Calculated properties

N vacancy with 2 H atoms added near the interface between Al2O3 and GaN(0001), distance from interface 2 6.2 Å, within GaN, (000-1) N-face in contact with Al2O3 by HISS (remark: one site in one model; a metastable level in HSE06; the passivant doesn't stay bonded at the defect; the same calculation in HSE06 missed its lab check) → thermodynamic charge transition level ε(+3/+2) referenced to the GaN valence band maximum 2.13 eV
reaction MoF5(g) + 5/4 SiHCl3(g) + 5/4 H2(g) → Mo(s) + 5/4 SiF4(g) + 15/4 HCl(g) by CCSD(T) with measured sublimation enthalpies → reaction enthalpy at 298 K -4.97 eV
loss of one H atom from adsorbed CH3OH to the Ir(211) surface, leaving CH2OH* and H*, at a fluorine precoverage of 12.8 atoms per nm², surface cell area 1.09 nm² by RPBE//rev-vdW-DF2 (remark: not checked against measurements) → Δ_rE for separately adsorbed species 0.55 eV
the reaction (CH3)2NNH2* → N(CH3)2* + NH2* on Rh(111) precovered with 1.9 acac per nm², 1.57 nm² cell, acac: acetylacetonate by optB88-vdW//rev-vdW-DF2 (remark: the same calculation in rev-vdW-DF2 missed its lab check on clean surfaces' barriers) → activation energy from the adsorbed reactant 0.54 eV
gaseous AlCl2(dmae), name: dichloro(2-dimethylaminoethoxo)aluminium by binary-encounter-Bethe (BEB) theory on Hartree-Fock orbitals with an ωB97M-V threshold (remark: this method missed its lab check) → maximum total electron-impact ionization cross section 21.4 Å²
dried amorphous SiO2, with strained, exposed Si and 1.4 free OH per nm², reaction O-H* + InMe3 → O-InMe2* + CH4 (first ligand exchange), 1.45 nm² cell by rev-vdW-DF2//r2SCAN+rVV10 (remark: r2SCAN+rVV10 missed its lab check on barriers; one patch of a glass that a learned potential made) → energy of the transition state with respect to the infinitely separated reactants -0.31 eV, reverse barrier height measured from the adsorbed product state 1.44 eV
reactant complex (RC) for the abstraction Ti(CH3)Cl3(g) + CH3(g) → Ti(CH2)Cl3(g) + CH4(g), multiplicity = 2 by PW6B95-D3(BJ)//ωB97X-D3(BJ) (remark: not checked against measurements) → H_rel (298 K, separated reactants as zero) -4.9 kJ mol⁻¹
β-Si3N4 in P63/m, V on Si's site, charge +1, no free-carrier scattering, averaged over directions by HSE06 (partly with r2SCAN force constants) + T-matrix and Boltzmann transport (remark: the same calculation in r2SCAN missed its lab check on dopants that give free carriers; the defect's scattering is probably a little low; this method makes the pure crystal's conductivity far too high) → κ_lat(300 K) at a defect concentration of 1×10¹⁷ cm⁻³ 204 W/mK, lattice thermal conductivity κ_L (300 K, 1e18 defects/cm³) 202 W/mK, lattice thermal conductivity κ_l (300 K, 1e19 defects/cm³) 188 W/mK, lattice thermal conductivity at 300 K for a defect concentration of 1 × 10²⁰ cm⁻³ 125 W/mK, 300 K lattice thermal conductivity at a defect density of 1E21 cm-3 52.4 W/mK
clean GaN(10-10), with one Mg atom in the nearest like top site that isn't bonded to the site, reaction Ga(CH3)3(g) → Ga(CH3)2* + CH3* (dissociative adsorption; Ga(CH3)2 goes to the N atom and CH3 to the Ga atom) at two bonded surface atoms (bare Ga and bare N), 1.32 nm² cell by r2SCAN+rVV10 → ZPE(TS) − ZPE(adsorbed state) -0.01 eV, ZPE correction to the apparent activation barrier, measured from the separated reactants 0.04 eV, zero-point energy correction to the adsorption energy before reaction 0.05 eV, zero-point correction to ΔE_rxn, from the separated reactants to the product 0.05 eV
clean InN(0001) 2x2, In adatom model, reaction PH3(g) → PH2* + H* (dissociative adsorption; PH2 goes to the In rest atom and H to the In adatom) at an adatom and the nearest rest atom (bare In and bare In), 1.30 nm² surface cell by rev-vdW-DF2//r2SCAN+rVV10 (remark: not checked against measurements; its electronic state is in doubt) → reaction energy relative to the separated reactants -1.10 eV
rock-salt AlN with 6.25% of the cations replaced by Mg and 2.08% of the N atoms removed for charge neutrality, cell and ions relaxed to zero stress, single Al45Mg3N47 SQS cell by DFT-LDA (remark: not checked against measurements) → a-axis lattice constant 4.033 Å
wurtzite GaN in P63mc, As on N's site next to As on N's site, charge +1, spin 1/2, about Cs symmetry, nucleus: Ga with 3 N at 1.92 Å and 1 As at 2.34 Å, 2.34 Å from the atom with the most spin, mean of 2 alike by DD-PBE0 on HSE06 geometries → ⁶⁹Ga quadrupolar coupling constant C_Q 27.6 MHz, integrated spin magnetization in the atom's Voronoi volume 0.068 electrons
amorphous phase of In-Ga-Zn-O with 5:1:6 cation stoichiometry, O atom (bonded to 2 In and 2 Zn at 2.02 to 2.23 Å), pristine, quenched model 5 by r2SCAN meta-GGA (remark: such values missed their lab check; a learned potential made the glass) → ¹⁷O quadrupole coupling constant (C_Q) 2.94 MHz, η (EFG) 0.38
beta-gallium sesquioxide, vacancy–Li defect pair (Va_O–Li_Ga), Ga site with 4 O neighbours at a mean 1.84 Å and O site with 3 Ga neighbours at a mean 1.91 Å, magnetic moment 2 μ_B at q = +2 and 1 μ_B at q = +1 by r2SCAN meta-GGA (remark: one charge would lose its carrier to a band; the host also self-traps holes; from an extrapolated curve; such barriers missed their lab check, and real ones can be far lower) → classical hole-capture energy barrier from the crossing of the configuration-coordinate curves, initial charge +1 0.24 eV, E_b (Marcus), hole capture, q = +1 0.22 eV
cubic scandium trialuminide (Al3Sc) in Pm-3m, no. 221, randomly distributed substitutional Ir on Al sites, 4% of Al sites, equivalent to 2.9 per 100 total lattice sites, no thermal vibrations, isotropic average by LDA + Kubo-Greenwood on PBEsol geometries → residual (zero-temperature) resistivity 52.3 μΩ·cm, specific residual resistivity of the defects ρ_0/c 18 μΩ cm per % of sites
short-circuited TiN(111)/Al0.67Sc0.33N(0001)/TiN(111) capacitor with a wurtzite film and Ti-terminated electrodes, 8 cation planes thick, ordered alloy with zigzag chains of the rarer cation, rock-salt TiN strained to fit the film, abrupt single-domain model, polarized from bottom to top, with one N vacancy in the layer of cation plane 5 from the bottom, one per 55 Å², neutral cell, planes counted from the interface that the polarization points away from by r2SCAN+rVV10 (remark: not checked against measurements; the electrode is strained by up to 5.6%) → LDOS at E_F (cation plane 1) 0.048 per eV per cation, LDOS at E_F (cation plane 2) 0.0093 per eV per cation, LDOS at E_F (cation plane 3) 0.0012 per eV per cation, LDOS at E_F (cation plane 4) 0.00038 per eV per cation, LDOS at E_F (cation plane 5) 0.0010 per eV per cation, LDOS at E_F (cation plane 6) 0.00080 per eV per cation